According to r²SCAN+rVV10, La₂CI₂ [R3̄m, #166] has a volume of 31.5 Å3/atom.
According to r2SCAN meta-GGA, ThRhP [P3̄m1, #164] has a volume of 19.7 Å3/atom.